Computed values

crystal & symmetry & case & functional & remark & result \\
\hline
(010)-oriented Ca2Ge surface & Pnma & 9.6 Å thick & GGA-PBEsol & - & surface formation energy 0.82 J m⁻² \\
Zr2AlN & P63/mmc & (10-10) surface, 11.2 Å film & AM05 & - & density of states within about 0.2 eV of the Fermi energy 0.661 states/eV per atom \\
CoNiAl2 & P4/mmm & - & GGA-PBEsol & doubtful & largest single-site spin moment (m_max) 0.425 Bohr magnetons \\
SnGeSSe & R3m & (11-20) surface, 6.0 Å film & GGA-PBEsol & - & mean NN distance 2.481 angstrom; vertical distance between the film's topmost and bottommost nuclei 3.969 angstrom; shortest interatomic distance 2.342 angstrom \\
ordered InGa0.5Al0.5Se3 & Cm & - & HSE06@PBE & - & calculated direct gap Eg,dir 1.959 eV \\
ScAlO3 & R3c & Pb_Al center, 25% Pb-doped & PBE0 & - & calculated largest gap near EF 2.691 eV; calculated gap between the highest occupied and lowest unoccupied levels 1.752 eV; total spin moment per cell 1 Bohr magnetons; largest single-site spin moment (m_max) 0.158 Bohr magnetons \\
VZr2NbO8 & I-4 & - & r²SCAN & - & average volume per atom 10.9 Å³/atom \\
(10-10)-oriented Al6SbAs5 surface & P31m & 18.3 Å thick & SCAN & - & IP 5.37 eV \\